Task: estimate the r2SCAN+rVV10 result for Bi2Ge3Te6 (space group R3m) (at 600 K).
Answer: cubic anharmonic force as a percentage of the harmonic force at classical thermal displacements 29, percentage share of four-phonon interactions in the scattering of heat-conducting phonons 20 and Wigner coherence term as a percentage of total κ_L 19

Task: estimate the r²SCAN result for Ag2AlBO4 (space group I-4) (at 600 K).
Answer: cubic anharmonic force as a percentage of the harmonic force at classical thermal displacements 21, percentage share of four-phonon interactions in the scattering of heat-conducting phonons 34 and Wigner coherence term as a percentage of total κ_L 38

Task: estimate the r²SCAN result for CdO (space group P3m1) (at 300 K).
Answer: cubic anharmonic force as a percentage of the harmonic force at classical thermal displacements 26, percentage share of four-phonon interactions in the scattering of heat-conducting phonons 18 and Wigner coherence term as a percentage of total κ_L 4

Task: estimate the r2SCAN+rVV10 result for GeAsP (space group P21) (temp. 600 K).
Answer: cubic anharmonic force as a percentage of the harmonic force at classical thermal displacements 21, percentage share of four-phonon interactions in the scattering of heat-conducting phonons 11 and Wigner coherence term as a percentage of total κ_L 0.00

Task: estimate the r2SCAN+rVV10 result for Ba2BiMnS5 (space group Cmc21) (temp. 300 K).
Answer: cubic anharmonic force as a percentage of the harmonic force at classical thermal displacements 22, percentage share of four-phonon interactions in the scattering of heat-conducting phonons 10 and Wigner coherence term as a percentage of total κ_L 16

Q: What does r2SCAN+U give for MnP2O8 (space group C2/c) (temp. 600 K)?
A: The cubic anharmonic force as a percentage of the harmonic force at classical thermal displacements is 19, the percentage share of four-phonon interactions in the scattering of heat-conducting phonons is 24 and the Wigner coherence term as a percentage of total κ_L is 16.

Q: What does r²SCAN give for NaLi2PO4 (space group Pnma) (temp. 300 K)?
A: The cubic anharmonic force as a percentage of the harmonic force at classical thermal displacements is 15, the percentage share of four-phonon interactions in the scattering of heat-conducting phonons is 17 and the Wigner coherence term as a percentage of total κ_L is 13.

Q: What does r²SCAN give for Pd4S (space group P-421c) (temp. 300 K)?
A: The cubic anharmonic force as a percentage of the harmonic force at classical thermal displacements is 24, the percentage share of four-phonon interactions in the scattering of heat-conducting phonons is 13 and the Wigner coherence term as a percentage of total κ_L is 21.

Task: estimate the r2SCAN+rVV10 result for ScPSe2S2 (space group P-1) (temp. 600 K).
Answer: cubic anharmonic force as a percentage of the harmonic force at classical thermal displacements 23, percentage share of four-phonon interactions in the scattering of heat-conducting phonons 13 and Wigner coherence term as a percentage of total κ_L 15

Task: estimate the r²SCAN result for SrCaGaGeN (space group P21/m) (temp. 600 K).
Answer: cubic anharmonic force as a percentage of the harmonic force at classical thermal displacements 26, percentage share of four-phonon interactions in the scattering of heat-conducting phonons 12 and Wigner coherence term as a percentage of total κ_L 10

Task: estimate the r²SCAN result for Mn2RhSe4 (space group Cm) (temp. 300 K).
Answer: cubic anharmonic force as a percentage of the harmonic force at classical thermal displacements 21, percentage share of four-phonon interactions in the scattering of heat-conducting phonons 5 and Wigner coherence term as a percentage of total κ_L 9

Task: estimate the r2SCAN+rVV10 result for half-Heusler LaPdBi (temp. 300 K).
Answer: cubic anharmonic force as a percentage of the harmonic force at classical thermal displacements 17, percentage share of four-phonon interactions in the scattering of heat-conducting phonons 15 and Wigner coherence term as a percentage of total κ_L 2

Q: What does r²SCAN give for FeSi-type OsSi (space group P213) (at 300 K)?
A: The cubic anharmonic force as a percentage of the harmonic force at classical thermal displacements is 12, the percentage share of four-phonon interactions in the scattering of heat-conducting phonons is 5 and the Wigner coherence term as a percentage of total κ_L is 0.00.

Task: estimate the r2SCAN+U result for Cr2SnTeO8 (space group Cmmm) (temp. 300 K).
Answer: cubic anharmonic force as a percentage of the harmonic force at classical thermal displacements 13, percentage share of four-phonon interactions in the scattering of heat-conducting phonons 4 and Wigner coherence term as a percentage of total κ_L 1

Task: estimate the r²SCAN result for SrCaFe2As2F2 (space group P4mm) (at 600 K).
Answer: cubic anharmonic force as a percentage of the harmonic force at classical thermal displacements 29, percentage share of four-phonon interactions in the scattering of heat-conducting phonons 26 and Wigner coherence term as a percentage of total κ_L 9

Q: What does r2SCAN+rVV10 give for RuBi4I2 (space group I4/m) (at 300 K)?
A: The cubic anharmonic force as a percentage of the harmonic force at classical thermal displacements is 19, the percentage share of four-phonon interactions in the scattering of heat-conducting phonons is 15 and the Wigner coherence term as a percentage of total κ_L is 8.

Q: What does r²SCAN give for α-Cu3V2O8 (temp. 300 K)?
A: The cubic anharmonic force as a percentage of the harmonic force at classical thermal displacements is 17, the percentage share of four-phonon interactions in the scattering of heat-conducting phonons is 20 and the Wigner coherence term as a percentage of total κ_L is 9.

Q: What does r²SCAN give for ordered In0.5Al0.5BO3 (space group R-3) (temp. 300 K)?
A: The cubic anharmonic force as a percentage of the harmonic force at classical thermal displacements is 12, the percentage share of four-phonon interactions in the scattering of heat-conducting phonons is 3 and the Wigner coherence term as a percentage of total κ_L is 2.

Task: estimate the r²SCAN result for CrIr3 (space group Pm-3m) (temp. 300 K).
Answer: cubic anharmonic force as a percentage of the harmonic force at classical thermal displacements 14, percentage share of four-phonon interactions in the scattering of heat-conducting phonons 12 and Wigner coherence term as a percentage of total κ_L 1

Task: estimate the r²SCAN result for BaLaZrN3 (space group P21/m) (temp. 300 K).
Answer: cubic anharmonic force as a percentage of the harmonic force at classical thermal displacements 14, percentage share of four-phonon interactions in the scattering of heat-conducting phonons 7 and Wigner coherence term as a percentage of total κ_L 10

Task: estimate the r²SCAN result for Sr3Al4O9 (space group P-1) (temp. 300 K).
Answer: cubic anharmonic force as a percentage of the harmonic force at classical thermal displacements 15, percentage share of four-phonon interactions in the scattering of heat-conducting phonons 11 and Wigner coherence term as a percentage of total κ_L 14

Q: What does r2SCAN+rVV10 give for ordered CdTe0.5Se0.5 (space group P-4m2) (temp. 300 K)?
A: The cubic anharmonic force as a percentage of the harmonic force at classical thermal displacements is 25, the percentage share of four-phonon interactions in the scattering of heat-conducting phonons is 30 and the Wigner coherence term as a percentage of total κ_L is 2.

Task: estimate the r2SCAN+rVV10 result for SrCaAs2 (space group P-62m) (at 600 K).
Answer: cubic anharmonic force as a percentage of the harmonic force at classical thermal displacements 29, percentage share of four-phonon interactions in the scattering of heat-conducting phonons 8 and Wigner coherence term as a percentage of total κ_L 9

Q: What does r²SCAN give for SrGaSbO (space group P63mc) (temp. 600 K)?
A: The cubic anharmonic force as a percentage of the harmonic force at classical thermal displacements is 29, the percentage share of four-phonon interactions in the scattering of heat-conducting phonons is 15 and the Wigner coherence term as a percentage of total κ_L is 3.

Task: estimate the r2SCAN+U+rVV10 result for Ra2MnCl6 (space group P21/c) (temp. 300 K).
Answer: cubic anharmonic force as a percentage of the harmonic force at classical thermal displacements 24, percentage share of four-phonon interactions in the scattering of heat-conducting phonons 10 and Wigner coherence term as a percentage of total κ_L 18

Q: What does r2SCAN+rVV10 give for Ba2LaAlS5 (space group Cmc21) (temp. 300 K)?
A: The cubic anharmonic force as a percentage of the harmonic force at classical thermal displacements is 20, the percentage share of four-phonon interactions in the scattering of heat-conducting phonons is 8 and the Wigner coherence term as a percentage of total κ_L is 6.

Q: What does r2SCAN+rVV10 give for HfSnS4 (space group P2/m) (temp. 300 K)?
A: The cubic anharmonic force as a percentage of the harmonic force at classical thermal displacements is 17, the percentage share of four-phonon interactions in the scattering of heat-conducting phonons is 13 and the Wigner coherence term as a percentage of total κ_L is 3.

Q: What does r2SCAN+U give for BaMn(SO4)2 (space group R-3) (temp. 300 K)?
A: The cubic anharmonic force as a percentage of the harmonic force at classical thermal displacements is 13, the percentage share of four-phonon interactions in the scattering of heat-conducting phonons is 13 and the Wigner coherence term as a percentage of total κ_L is 13.

Q: What does r2SCAN+rVV10 give for BaCa5Te6 (space group C2/m) (at 300 K)?
A: The cubic anharmonic force as a percentage of the harmonic force at classical thermal displacements is 20, the percentage share of four-phonon interactions in the scattering of heat-conducting phonons is 8 and the Wigner coherence term as a percentage of total κ_L is 5.

Q: What does r2SCAN+rVV10 give for RbLaSe4 (space group P4/nbm) (at 300 K)?
A: The cubic anharmonic force as a percentage of the harmonic force at classical thermal displacements is 22, the percentage share of four-phonon interactions in the scattering of heat-conducting phonons is 9 and the Wigner coherence term as a percentage of total κ_L is 9.

Q: What does r²SCAN give for CaTi2O5 (space group Pmmn) (temp. 300 K)?
A: The cubic anharmonic force as a percentage of the harmonic force at classical thermal displacements is 15, the percentage share of four-phonon interactions in the scattering of heat-conducting phonons is 7 and the Wigner coherence term as a percentage of total κ_L is 7.

Q: What does r²SCAN give for CuF3 (space group P6322) (temp. 300 K)?
A: The cubic anharmonic force as a percentage of the harmonic force at classical thermal displacements is 18, the percentage share of four-phonon interactions in the scattering of heat-conducting phonons is 6 and the Wigner coherence term as a percentage of total κ_L is 1.